Computed values

| formula | symmetry | functional | remark | formation enthalpy [eV atom⁻¹] |
|---|---|---|---|---|
| orthorhombic InGaAlAs3 | Pmm2, orthorhombic | SCAN | doubtful: it includes the strain energy of another functional's geometry | -0.4 |
| TlFeO3 | R-3c | WC | doubtful: it includes the strain energy of another functional's geometry | -0.9 |
| rhombohedral Ni2PF | R-3m, rhombohedral | PBEsol | - | -0.7 |
| monoclinic TaW5 | P2/m, monoclinic | PW91 | - | -0.1 |